Computed values

Calculations on interstitial W in InAl7N8 (space group Cm) (an ordered alloy) with r2SCAN yield a distance from the W atom to its nearest neighbour, N (charge +6) of 1.82 Å, a distance from the W atom to its nearest neighbour, N (charge +5) of 1.81 Å, a distance from the W atom to its nearest neighbour, N (charge +2) of 2.12 Å, a distance from the W atom to its nearest neighbour, N (charge +1) of 2.24 Å and a distance from the W atom to its nearest neighbour, N (charge 0) of 1.88 Å.
With HSE06, we obtain for tungsten at the aluminum position in ordered Sc0.125Al0.875N (space group #8) (an ordered alloy, on the 2a site with 4 N neighbours at a mean 1.91 Å) a distance from the W atom to its nearest neighbour, N (charge 0) of 2.00 Å, a displacement of the W atom from the lattice site (charge 0) of 0.27 Å, a distance from the W atom to its nearest neighbour, N (charge -1) of 1.93 Å, a displacement of the W atom from the lattice site (charge -1) of 0.34 Å, a distance from the W atom to its nearest neighbour, N (charge -2) of 2.04 Å and a displacement of the W atom from the lattice site (charge -2) of 0.32 Å.